Simulation summary

Within GGA-PBEsol, a neutral nickel vacancy defect (VNi) in NiCN2 (Cmcm) (supercell size: 32 atoms) (remark: doubtful) is found to have a total spin magnetic moment of the cell of 0.453 Bohr magnetons and a largest atomic spin magnetic moment of 0.958 Bohr magnetons.
Within GGA-PBEsol, Bi substituting for Cu in delafossite LaCuO2 (R-3m) (1 in 8) (remark: doubtful: the moment doesn't fit the electron count, so bands are partly filled on this k-mesh) is found to have a total spin magnetic moment of the cell of 1.556 Bohr magnetons and a largest atomic spin magnetic moment of 0.209 Bohr magnetons.
Within r²SCAN, a substitutional cadmium impurity at the lithium site (CdLi) in LiHFeAsO5 (P-1) (1-in-4 replacement) (remark: not the ground state) is found to have a total spin magnetic moment of the cell of 19 Bohr magnetons and a largest atomic spin magnetic moment of 4.008 Bohr magnetons.
A substitutional vanadium impurity at the aluminum site in chalcopyrite AgAlTe2 (1-in-8 replacement) was studied in r²SCAN, where its total spin magnetic moment of the cell equals 2 Bohr magnetons and its largest atomic spin magnetic moment equals 2.099 Bohr magnetons.